crystal	space group	system	functional	result
RuCu3Al6	P3m1	Fe_Al (site 3 of 6), 1 out of 24	HSE06	DOS near EF (about ±0.4 eV) 0.190 states/eV per atom; spin polarization around the Fermi energy -1.25 %; total magnetic moment per cell 4.126 Bohr magnetons; maximum site-projected spin moment 3.563 Bohr magnetons
Ca6Au5Cu	Cmmm	neutral Cu_i, supercell of 36 atoms	PBEsol	DOS near EF (about ±0.4 eV) 0.606 states/eV per atom
Sc4RhNi2Zn	R-3m	Ru_Rh, 1 out of 4	PBEsol	DOS near EF (about ±0.4 eV) 0.659 states/eV per atom
HfZrAs2S2	C2	-	r²SCAN+SOC	DOS near EF (about ±0.4 eV) 0.161 states/eV per atom
CrPt7	Fm-3m	Fe_Cr, 1 out of 4	r²SCAN+rVV10	DOS near EF (about ±0.4 eV) 1.201 states/eV per atom; spin polarization around the Fermi energy 13.58 %; total magnetic moment per cell 19.1 Bohr magnetons; maximum site-projected spin moment 3.668 Bohr magnetons
YPd2Al3	P6/mmm	neutral V_Y, supercell of 54 atoms	r2SCAN	DOS near EF (about ±0.4 eV) 0.421 states/eV per atom
Mo2GaC MAX phase	-	Ge_Ga, 1 out of 8	PBEsol	DOS near EF (about ±0.4 eV) 0.575 states/eV per atom
Sr5Al5Sn	P-6m2	neutral V_Al (6-fold site), supercell of 44 atoms	r2SCAN	DOS near EF (about ±0.4 eV) 0.328 states/eV per atom
RhCu2In	P4/mmm	Ge substituting for In, 1 in 8	BEEF-vdW	DOS near EF (about ±0.4 eV) 0.283 states/eV per atom
TaNb2WO8	Imm2	-	optB88-vdW	DOS near EF (about ±0.4 eV) 0.414 states/eV per atom
Pt3Al	P4/mbm	V substituting for Al, 1 in 8	r2SCAN	DOS near EF (about ±0.4 eV) 0.522 states/eV per atom
fluorite-type CoSi2	Fm-3m	-	r2SCAN	DOS near EF (about ±0.4 eV) 0.346 states/eV per atom
CaMg6Cu6	C2/m	neutral Mg vacancy (site 3 of 3), 26-atom cell	PBEsol	DOS near EF (about ±0.4 eV) 0.414 states/eV per atom
ZrSb	Cmcm	neutral V_Sb (9-fold site), supercell of 36 atoms	SOGGA	DOS near EF (about ±0.4 eV) 0.675 states/eV per atom
HfZr2Rh2NiAl3	Cm	neutral V_Al (site 1 of 2), supercell of 27 atoms	HSE06	DOS near EF (about ±0.4 eV) 0.429 states/eV per atom
Na2CoS2	Ibam	As_S, 1 out of 12	r2SCAN	DOS near EF (about ±0.4 eV) 0.192 states/eV per atom; spin polarization around the Fermi energy -62.01 %; total magnetic moment per cell 19 Bohr magnetons; maximum site-projected spin moment 2.468 Bohr magnetons